Formula, Symmetry, Theory, Remark, ω_max(Γ) [cm-1]
Au9 Mn1 Ta2, P4/mmm, r²SCAN, doubtful; without LO-TO splitting, 148